Computed values

α-cristobalite SiO2(101) with 4.9 Si-CH3 per nm² and adsorbed O3, molecular adsorption, coverage 0.61 nm⁻² | RPBE-D3//r2SCAN+rVV10 (remark: not checked against measurements; at best metastable, as a reacted form is lower in r2SCAN+rVV10) | Ead (negative values indicate attraction to the surface) -0.13 eV
gas-phase dissociation Si(CH2tBu)F3 → Si(CH2tBu)F2 + F | ωB97M-V//ωB97X-D3(BJ) (remark: not checked against measurements) | D_0 7.05 eV
titanium monosilicide (TiSi) (No. 62), B at a vacancy trap on the Ti sublattice, B with 3 Si and 6 Ti neighbors, host Si shifted off the regular lattice positions | DFT-r2SCAN (remark: rough, from a coarse k-mesh) | relaxation volume ΔV_rel -5.5 Å3
reaction 9 AlH3(N(CH3)3)(g) + Co2(CO)8(g) → Co2Al9(s) + 9 N(CH3)3(g) + 8 CO(g) + 27/2 H2(g) | ωB97M-V with measured sublimation enthalpies and rev-vdW-DF2's formation energy of the solid (remark: this method missed its lab check) | reaction enthalpy at 298 K -1.40 eV
2×1-reconstructed Si(100) with both atoms of each dimer terminated by one H apiece, reaction SiH3(NSi2H6) → SiH3* + NSi2H6* (opening one of the surface's Si-Si bonds), supercell area of 1.18 nm² | ωB97M-V//r2SCAN+rVV10 (remark: not checked against measurements) | ΔE_rxn (separated reactants → adsorbed products) -0.25 eV
gaseous HfCl2(OEt), name: dichloro(ethoxo)hafnium | ωB97X-D3(BJ) | net Hirshfeld charge on the Hf atom 0.61 e | Hirshfeld (stockholder) charge of each Cl atom -0.23 e | Hirshfeld charge on the ethoxy ligand -0.15 e | Hirshfeld Nα − Nβ for the Hf atom 0.94 | Hirshfeld Nα − Nβ for each Cl atom 0.02 | sum of Hirshfeld atomic spin populations over the ethoxide ligand 0.02
elementary step CH2C(O)CCO* + * → CHC(O)CCO* + H* on Ir(211) | RPBE//rev-vdW-DF2 (remark: not checked against measurements) | reaction energy with each species adsorbed separately -0.21 eV
Ga-Zn-O in the amorphous phase (Ga:Zn at. ratio 5:1), Ga atom (bonded to 5 O; 3.37 Å from the defect) at an O vacancy holding two H (charge +2; as one H on metal and a hydroxyl; the missing O was bonded to 2 Ga and 2 Zn; nearest metals Ga at 1.8 Å, Zn at 2.2 Å, Ga at 2.3 Å, Zn at 2.5 Å and Ga at 3.2 Å) | HSE06 on r2SCAN geometries (remark: such values missed their lab check; a learned potential made the glass) | ⁷¹Ga QCC (C_Q) -18.3 MHz
rutile titanium dioxide (No. 136), H–H defect pair (H(i)–H(i)), charge +1, spin 1/2, about C1 symmetry, nucleus: O with 3 Ti at 1.89 to 2.04 Å, 2.04 Å from the atom with the most spin | PBEsol on HSE06 geometries (remark: this charge is never the stable one) | isotropic hyperfine parameter a for ¹⁷O 3.69 MHz | ¹⁷O dipolar hyperfine coupling T (A∥ = a_iso + 2T) -1.53 MHz | ¹⁷O nuclear quadrupole coupling e²Qq/h 1.01 MHz | local spin population from Voronoi analysis 0.010 electrons
reaction CHCHCCHCHO* + O* → CCHCCHCHO* + OH* on the Ru(0001) surface | harmonic transition-state theory on rev-vdW-DF2 (remark: this method missed its lab check on barriers) | common logarithm of the rate constant of the forward reaction in s⁻¹ per site, at 200 °C and unit coverages -1.3 | common logarithm of the rate constant of the forward reaction in s⁻¹ per site, at 300 °C and unit coverages 1.3 | common logarithm of the rate constant of the forward reaction in s⁻¹ per site, at 400 °C and unit coverages 3.1 | log10 kb (s⁻¹ per site, unit coverages) at 300 °C 5.2
amorphous In-Ga-Zn oxide (In:Ga:Zn = 5:1:3), O atom (bonded to 1 In, 1 Ga and 2 Zn; 3.80 Å from the defect) at interstitial H (charge -1; as a hydroxyl; nearest metals In at 2.5 Å, In at 2.6 Å, In at 2.6 Å, In at 2.7 Å and Zn at 3.4 Å) | DFT-r2SCAN (remark: such values missed their lab check; a learned potential made the glass; it may ionize in a larger cell; metals trap two of the electrons, and in HSE06 such forms are almost never as stable as charge +1; includes a lasting rearrangement of the glass) | C_Q(¹⁷O) -2.00 MHz | EFG tensor asymmetry 0.62
reaction Rh(CH2CHCH2)3(g) + 3/2 Al(CH3)2Cl(g) → RhAl(s) + 1/2 AlCl3(g) + 3 CH3CHCH2(g) + 3/2 C2H2(g) + 3/2 H2(g) | rev-vdW-DF2 (remark: this method missed its lab check, putting depositions too far uphill) | ΔE_rxn (electronic) 0.95 eV | Gibbs reaction energy at 200 °C, all gases at 1 bar each -2.04 eV | Gibbs reaction energy at 300 °C, all gases at 1 bar each -2.58 eV | Gibbs reaction energy at 400 °C, all gases at 1 bar each -3.12 eV
the gas-phase reaction Zr(NMe2)3(OCH2CF3) → Zr(NMe2)3 + OCH2CF3 | a collision-limit estimate on CCSD(T)//PBE0-D3(BJ) (remark: not checked against measurements) | upper limit of log10 k∞ (k∞ in s⁻¹) at 200 °C -36.5 | upper limit of log10 k∞ (k∞ in s⁻¹) at 300 °C -26.6 | upper limit of log10 k∞ (k∞ in s⁻¹) at 400 °C -19.7
otherwise clean Si0.5Ge0.5(001)-(2×1) coherently strained to Si (−2.0% strain), reaction SiHCl2* → SiCl2* + H* (decomposition of an adsorbed fragment; the group's H moves to a surface Si atom that is three or more bonds from its site, and its Si atom bonds to a surface Ge atom that is two bonds from its site) at the two atoms of one dimer (Si-SiHCl2 and Si-H), surface supercell of 2.36 nm² | HSE06-D3(BJ)//r2SCAN+rVV10 (remark: not checked against measurements; one random arrangement of the alloy; the reference surface relaxed to a lower form) | ΔrE -0.43 eV
Al3Y (No. 194), Al-rich by 0.2 at.% | r2SCAN + transition-state theory with r2SCAN vibrations (remark: this method missed its lab check on diffusion in compounds; a lower path may exist) | local Arrhenius slope −kB ∂ln D/∂(1/T) at 300 °C for net-transport, non-tracer D of Al along c 2.94 eV | base-10 logarithm of the net-transport diffusion coefficient of aluminum along [001], as distinct from its tracer value, in cm²/s at 100 °C -39.6 | base-10 logarithm of the net-transport diffusion coefficient of aluminum along [001], as distinct from its tracer value, in cm²/s at 300 °C -25.8 | base-10 logarithm of the net-transport diffusion coefficient of aluminum along [001], as distinct from its tracer value, in cm²/s at 400 °C -21.9 | frequency factor D0 for net transport of aluminum along c, as distinct from tracer diffusion 1 cm²/s | activation volume ΔV* of the net-transport diffusion coefficient of Al along c (not the tracer coefficient) 0.94 atomic volumes
reaction of adsorbed Mo(NH2)Cl5 to form adsorbed Mo(HCl)(NH)Cl4 at the molybdenum/nitrogen-terminated (001) face of beta-phase Mo2N | harmonic transition-state theory on rev-vdW-DF2 (remark: this method missed its lab check on barriers; only an estimate, as no saddle converged; further bonds break past the saddle) | lg(k_fwd/s⁻¹) at 200 °C 2.6 | lg(k_fwd/s⁻¹) at 300 °C 4.6 | lg(k_fwd/s⁻¹) at 400 °C 6.0 | log10(k_−1/s⁻¹), reverse step, T = 300 °C 7.5